DFT results

transition-state theory on optB88-vdW//r2SCAN+rVV10 gives the reaction Hf(OtBu)4 → Hf(OtBu)3* + OtBu* (Hf(OtBu)4 = tetrakis(tert-butoxo)hafnium) on clean (100) surface of TiN (1.78 nm² periodic slab, gas held at 10 Pa) (remark: r2SCAN+rVV10 missed its lab check on sticking probabilities; crowded by its periodic images; the product can fall back, so it assumes a further step that takes 1 s) a log10(net TOF / s⁻¹) at 150 °C, without competing reactions of -8.7, a log10(net TOF / s⁻¹) at 250 °C, without competing reactions of -6.6, a log10(net TOF / s⁻¹) at 350 °C, without competing reactions of -5.2 and a log10(net TOF / s⁻¹) at 450 °C, without competing reactions of -4.2.
rev-vdW-DF2//r2SCAN+rVV10 predicts that the reaction Mo(CO)6 → Mo(CO)5* + CO* (and then CO leaves to the gas) on Cu(100) with 0.5 ML Cl in fourfold hollows, c(2×2) (1.01 nm² supercell) (remark: r2SCAN+rVV10 missed its lab check on barriers) has a reaction barrier from the adsorbed state of 1.47 eV and a transition-state energy referenced to the reactants at infinite separation of 1.15 eV.
rev-vdW-DF2//r2SCAN+rVV10 predicts that the reaction O-H* + HfCl4 → O-HfCl3* + HCl at a full inhibitor layer of p-toluidine (bound by toluidine + OH* → C7H8N* + H2O; 4.2 per nm²) on amorphous HfO2 film surface with an areal OH density of 6.7/nm² (1.19 nm² supercell) (remark: not checked against measurements; one patch of a glass that a learned potential made; other bonds change too) has a ΔE_r for forming the adsorbed products from the non-interacting reactants of 0.58 eV and a ΔE, separated reactants → separated products of 0.95 eV.
optB88-vdW//r2SCAN+rVV10 gives the reaction Ru(EtCp)2 → RuC14H17* + H* (Ru(EtCp)2 = bis(ethylcyclopentadienyl)ruthenium) at a full inhibitor layer of butanethiol (bound by BuSH → C4H9S* + H*; 0.7 per nm²) on a-SiO2 in the dried state (surface concentration of free OH: 1.4/nm²) with Si sites that are strained and exposed (1.45 nm² supercell) (remark: not checked against measurements; one patch of a glass that a learned potential made; the slab has a lower form) a ΔE_r for forming the adsorbed products from the non-interacting reactants of -0.08 eV.
HSE06-D3(BJ)//r2SCAN+rVV10 predicts that the reaction C7H5O2* + H* → PhCOOH at a full inhibitor layer of benzoic acid (bound by PhCOOH + OH* → C7H5O2* + H2O; 4.5 per nm²) on amorphous Al2O3 film surface with an areal OH density of 7.2/nm² (1.11 nm² supercell) (remark: r2SCAN+rVV10 missed its lab check on layers' densities and losses; one patch of a glass that a learned potential made; the saddle may be that of another motion; the slab has a lower form) has an activation barrier of 1.29 eV.
r2SCAN+rVV10 gives the reaction Co(C5H5)(CO)* + H2 → CoH(C5H5)(CO)* + H* (with that H on an atom that held the fragment) on amorphous Si3N4 with 4.3 NH2 and 4.3 NH per nm², carrying the product of CoCp(CO)2 → Co(C5H5)(CO)* + CO (1.16 nm² supercell) (remark: not checked against measurements; its edge-sharing tetrahedra may be unusually reactive; one patch of a glass that a learned potential made; other bonds change too; the path runs on past a lower product; the precursor's own reaction is doubtful; the slab has a lower form) a ΔE_r for forming the adsorbed products from the non-interacting reactants of 0.11 eV.
transition-state theory on optB88-vdW//r2SCAN+rVV10 predicts that the reaction [C4H9O3P]H* + Hf(NMe2)4 → [C4H9O3P]Hf(NMe2)3* + HNMe2 (Hf(NMe2)4 = tetrakis(dimethylamido)hafnium) at a full inhibitor layer of butylphosphonic acid (bound by BuPO3H2 → PC4H10O3* + ½ H2; 5.4 per nm²), less one molecule per cell, on clean Co(0001) surface (1.47 nm² periodic slab, gas held at 10 Pa) (remark: not checked against measurements; an unconfirmed saddle; with estimated vibrations) has a log10(net TOF / s⁻¹) at 150 °C, without competing reactions of -17.2, a log10(net TOF / s⁻¹) at 250 °C, without competing reactions of -14.9 and a log10(net TOF / s⁻¹) at 350 °C, without competing reactions of -13.3.
transition-state theory on r2SCAN+rVV10 predicts that the reaction MoCl5 → MoCl4* + Cl* at a full inhibitor layer of (dimethylamino)trimethylsilane (bound by SiMe3(NMe2) → SiC3H9* + C2H6N*; 1.2 per nm²) on (110)-oriented W with a (2×1) superstructure of O in threefold hollows (one O per two surface W atoms) (1.70 nm² periodic slab, gas held at 10 Pa) (remark: not checked against measurements; the product can fall back, so it assumes a further step that takes 1 s; with estimated vibrations) has a log10(net TOF / s⁻¹) at 250 °C, without competing reactions of 4.1, a log10(net TOF / s⁻¹) at 400 °C, without competing reactions of 4.0 and a log10(net TOF / s⁻¹) at 550 °C, without competing reactions of 1.3.
transition-state theory on optB88-vdW//r2SCAN+rVV10 gives bis(ethylcyclopentadienyl)ruthenium adsorbed on a full inhibitor layer of CF3C2H4SH (bound by CF3C2H4SH → C3H4SF3* + ½ H2; 5.7 per nm²), less one molecule per cell, on clean Ru(0001) surface (1.57 nm² supercell) (remark: not checked against measurements; the reference layer relaxed to a lower form; with estimated vibrations) an Arrhenius activation energy E_a,des for desorption of the intact molecule, T = 250 °C of 0.84 eV, a base-10 logarithm of the rate constant for desorption of the intact molecule in s⁻¹ at 150 °C of 8.2, a base-10 logarithm of the rate constant for desorption of the intact molecule in s⁻¹ at 250 °C of 10.2 and a base-10 logarithm of the rate constant for desorption of the intact molecule in s⁻¹ at 350 °C of 11.4.
optB88-vdW//r2SCAN+rVV10 predicts that the reaction O-H* + Mo(PhEt)2 → O-Mo(PhEt)(PhEt·H)* (Mo(PhEt)2 = bis(ethylbenzene)molybdenum) on amorphous WO3 with 4.1 OH/nm² (model of the native oxide on W) (1.46 nm² supercell) (remark: not checked against measurements; one patch of a glass that a learned potential made; the path runs on past a lower product) has a ΔE_r for forming the adsorbed products from the non-interacting reactants of -1.44 eV.
transition-state theory on optB88-vdW//r2SCAN+rVV10 predicts that the reaction Ta(NtBu)(NMe2)3 → Ta(NtBu)(NMe2)2* + NMe2* (Ta(NtBu)(NMe2)3 = (tert-butylimido)tris(dimethylamido)tantalum) at a full inhibitor layer of (dimethylamino)trimethylsilane (bound by SiMe3(NMe2) → SiC5H14N* + ½ H2; 2.0 per nm²), less one molecule per cell, on clean Mo(110) surface (1.54 nm² periodic slab, gas held at 10 Pa) (remark: not checked against measurements; with estimated vibrations) has an Arrhenius parameter E_a for the rate constant from the adsorbed state at 250 °C of 0.79 eV, a log k (base 10, k in s⁻¹) for the surface reaction from the adsorbed state at 250 °C of 5.5, a log10(k_−1/s⁻¹) for the reverse step at 250 °C of 7.9 and a log10 of the one-way (forward) rate per site in s⁻¹ at 250 °C, with no reverse reaction of 4.1.
transition-state theory on optB88-vdW//r2SCAN+rVV10 predicts that the reaction Ru(tmm)(CO)3 → Ru(tmm)(CO)2* + CO* (Ru(tmm)(CO)3 = tricarbonyl(trimethylenemethane)ruthenium) at a full inhibitor layer of (dimethylamino)trimethylsilane (bound by SiMe3(NMe2) → SiC4H12N* + CH3*; 1.1 per nm²) on bare W-terminated WC(0001) (0.88 nm² periodic slab, gas held at 10 Pa) (remark: not checked against measurements; the product can fall back, so it assumes a further step that takes 1 s; with estimated vibrations) has a log10(net TOF / s⁻¹) at 150 °C, without competing reactions of 2.4, a log10(net TOF / s⁻¹) at 250 °C, without competing reactions of 2.0 and a log10(net TOF / s⁻¹) at 350 °C, without competing reactions of 1.8.
r2SCAN+rVV10 predicts that the reaction MoF5* + H2 → MoHF4* + HF on a-MoO3 (4.1 OH nm⁻²), modelling the native oxide of molybdenum, bearing the surface product of O-H* + MoF6 → O-MoF5* + HF (1.46 nm² supercell) (remark: not checked against measurements; one patch of a glass that a learned potential made; the precursor's own reaction is doubtful) has a ΔE, separated reactants → separated products of 1.21 eV.
transition-state theory on ωB97M-V//r2SCAN+rVV10 gives bis(acetylacetonato)dicarbonylruthenium adsorbed on amorphous TiO2 film surface with an areal OH density of 4.1/nm² (1.46 nm² supercell) (remark: not checked against measurements; a lower, reacted state exists; one patch of a glass that a learned potential made) an Arrhenius activation energy E_a,des for desorption of the intact molecule, T = 250 °C of 1.31 eV, a base-10 logarithm of the rate constant for desorption of the intact molecule in s⁻¹ at 150 °C of 4.7, a base-10 logarithm of the rate constant for desorption of the intact molecule in s⁻¹ at 250 °C of 7.7, a base-10 logarithm of the rate constant for desorption of the intact molecule in s⁻¹ at 350 °C of 9.7 and a base-10 logarithm of the rate constant for desorption of the intact molecule in s⁻¹ at 450 °C of 11.1.